Li2HgSiSe4 (I-42m), (100) surface, 8.6 Å film / EV93 / E_vac − E_VBM: 4.6 eV
aluminum orthoniobate(110) surface (I41md), 9.1 Å film / SevenNet-0 (machine-learned potential) / surface energy σ: 0.8 J/m2
TaWMoCo9 (R3m), Nb substituting for Ta, 1 in 4 / DFT (PBEsol) / substitution energy: 0.2 eV
Nb2VRu6Zn3 (Immm) / HSE06 hybrid DFT / calculated energy band gap: 0.0 eV
SrCaPb2Te4 (strontium calcium lead telluride) (P2/m), tin substituting for lead (SnPb) (site 1 of 2), 1 in 8 / optPBE-vdW / calculated maximum bandgap in the neighbourhood of the Fermi energy: 1.498 eV / calculated HOMO-LUMO energy gap ΔEHL: 1.498 eV
HfZr5Ga2O2 (Amm2) / HSE06 hybrid DFT / calculated energy band gap: 0.0 eV
dicobalt silicide (Pnma) / DFT (PBEsol) / average DOS within approximately ±0.4 eV of the Fermi level: 0.993 states/eV per atom / electron spin polarization in an energy window around EF: -3.83 % / largest single-site spin moment (m_max): 0.291 μB
double perovskite InO6SbSr2, neutral strontium-on-antimony antisite (SrSb), 40-atom cell, from the pure elements / r2SCAN meta-GGA (remark: doubtful) / defect formation energy: 5.8 eV
BaMnFeP2 (barium manganese iron phosphide), (100) slab, about 8 Å thick, with V for the outermost Mn / r2SCAN meta-GGA / total magnetic moment per atom: 0.8 Bohr magnetons per atom
AgLiO4S(100) surface (I-4), 10.1 Å film / r2SCAN meta-GGA / CBM depth below vacuum: 3.6 eV
Cu3In (P63/mmc), Sn substituting for In, 1 in 6 / r2SCAN meta-GGA / a-axis length: 5.455 Å / cell parameter along the c axis: 4.315 Å / average nearest-neighbor distance at the 12-coordinate dopant site: 2.728 Å / change in average atomic volume: 0.273 %
V6PtGa (Pm-3), neutral V vacancy, 32-atom cell / MS-PBEl / average DOS within approximately ±0.4 eV of the Fermi level: 1.077 states/eV per atom
intermetallic Pt5Ni(10-10) surface (P-62m), 4.1 Å film / HSE06 hybrid DFT / average DOS within approximately ±0.2 eV of the Fermi level: 0.410 states/eV per atom / electron spin polarization in an energy window around EF: -35.68 % / largest single-site spin moment (m_max): 1.111 μB
Co2Pt2Ni3 (C2/m), neutral C interstitial, 28-atom cell, from the pure elements / PET-OMat-S (machine-learned potential) / defect formation energy: 1.2 eV
intermetallic TaCo8(110) surface (I4/mmm), 10.6 Å film / r2SCAN+rVV10 / WF: 4.5 eV
Ta4Nb2Si2C7P (Cm), middle pair / HSE06 hybrid DFT (remark: doubtful: it includes the strain energy of another functional's geometry) / pairwise interaction energy ΔE_int (positive = repulsive): -2.447 eV
AgCu3S8Sb4 (Pm) / DFT (PBEsol) / electron band mass: 0.61 m_0
CdN2Si(110) surface (I-42d), 10.1 Å film / HISS+SOC / calculated direct band gap: 3.434 eV
MgZnGaPN4 (Pc) / DFT (PBEsol) / bulk modulus K: 178 GPa
TiVO4 (titanium vanadium oxide) (I41md) / r2SCAN+D3(BJ) / average DOS within approximately ±0.4 eV of the Fermi level: 0.259 states/eV per atom / electron spin polarization in an energy window around EF: 99.69 % / largest single-site spin moment (m_max): 0.881 μB
AgInSe2 (R-3m) / HSE06 hybrid DFT / calculated maximum bandgap in the neighbourhood of the Fermi energy: 0.278 eV / calculated HOMO-LUMO energy gap ΔEHL: 0.278 eV; vs observed: AgInSe2 (chalcopyrite, I-42d): band gap = 1.25 eV
Se3TaTeW (P3m1), niobium substituting for tantalum (NbTa) (next to 3 Se and 3 Te), 1 in 8 / HSE03 (remark: doubtful: the cells may differ in a second way, such as a distortion that only some of them made, so their differences needn't come from the stated change) / average DOS within approximately ±0.4 eV of the Fermi level: 0.310 states/eV per atom
InGa3Al4P8 (indium gallium aluminum phosphide) (P1), silicon substituting for gallium (SiGa) (site 2 of 3), 1 in 6 / HSE06 hybrid DFT / calculated maximum bandgap in the neighbourhood of the Fermi energy: 1.845 eV / calculated HOMO-LUMO energy gap ΔEHL: 0.000 eV
Nb2Pt2S3SeTe4, 2D sheet / WC (remark: doubtful) / WF: 4.5 eV
Zr5AlPb2 (I4/mcm), (101) surface, 12.3 Å film / BEEF-vdW (remark: doubtful: it includes the strain energy of another functional's geometry) / surface energy σ: 1.6 J/m2
Al2GeMgN4 (I-42m), neutral aluminum vacancy (VAl), 40-atom cell / HSE06 hybrid DFT / calculated maximum bandgap in the neighbourhood of the Fermi energy: 2.325 eV / calculated HOMO-LUMO energy gap ΔEHL: 1.074 eV / total magnetic moment per cell: 3 μB / largest single-site spin moment (m_max): 0.534 μB
intermetallic SrNiCuZn (R3m), aluminum substituting for zinc (AlZn), 1 in 8 / HSE06 hybrid DFT / average DOS within approximately ±0.4 eV of the Fermi level: 0.384 states/eV per atom
LaMn2Al2C (P4/mmm), neutral C-on-Al antisite, 24-atom cell / DFT (PBEsol) / average DOS within approximately ±0.4 eV of the Fermi level: 0.611 states/eV per atom / electron spin polarization in an energy window around EF: -17.72 % / total magnetic moment per cell: 4.736 μB / largest single-site spin moment (m_max): 0.860 μB
CSb2Sc2Y2 (I4/mmm), neutral antimony-on-yttrium antisite (SbY), 35-atom cell / r2SCAN meta-GGA / displacement d_max of the most displaced host atom: 0.170 Å
Ni8SnAs2 (nickel tin arsenide) (P-1), (100) facet, 4.1 Å film / HSE06 hybrid DFT / WF: 4.6 eV
intermetallic YPd2Sn(110) surface (Fm-3m), 7.1 Å film / DFT (PBEsol) / surface energy σ: 1.1 J/m2
O10SSeSn2 (C2) / r2SCAN meta-GGA / E_f: -1.3 eV/atom